Within DFT-r2SCAN, Au1 Nb1 (P4/nmm) (in the NbW lattice) is found to have a mean nearest-neighbour distance of 2.781 Å and a mean first-shell distance at the Au site of 2.922 Å.

Within DFT-PBEsol, Cd1 Li1 (P4/mmm) (in the LiZn lattice) is found to have a mean nearest-neighbour distance of 2.625 Å and an average of the 8 shortest interatomic distances from the Cd site of 2.625 Å.